formula; system; theory; remark; Ec (intrinsic, max. path slope, forward) [MV/cm]; intrinsic coercive field from the maximum slope of the switching path, backward [MV/cm]
wurtzite Al0.75Sc0.25N with 8.33% Y on the cation sublattice; +1% biaxially strained (0001) film, disorder represented by a single Al32Sc12Y4N48 SQS, concerted polarization flip through the flat-layered hexagonal structure; r2SCAN meta-GGA; "the same calculation in r2SCAN+rVV10 missed its lab check; real films switch at far lower fields"; 22.4; 20.7
polar orthorhombic HfO2 (space group Pca2_1) with 3.12% of the cations replaced by Gd and 1.56% of the anions replaced by F; σ = 0, Hf31GdO63F SQS (one configuration), homogeneous P reversal through Pbcm, O anions traversing the metal planes; DFT-LDA; "the same calculation in r2SCAN+rVV10 missed its lab check; real films switch at far lower fields"; 18.0; 18.0